When Ga₂InLa₃ [#123] is calculated with DFT (r2SCAN), the wavelength (dip in reflectance) is 630 nm and the reflectance (dip in reflectance) is 58 %. We ran r²SCAN+rVV10 shifted to the HSE06 gap on C₉H₁₃NO₃S₂ [#31] and found that its refractive index at 589 nm (along a) is 1.78, its refractive index at 589 nm (along b) is 1.71 and its refractive index at 589 nm (along c) is 1.85. We ran DFT (r2SCAN) on Ir₂MnHf [#47] and found that its sizes of spin moments (with spin-orbit coupling, Mn) is 3.98 μB. When Cs3Sc3PaSe8 [R-3m] is calculated with r²SCAN+rVV10, the volume is 31 Å³/atom.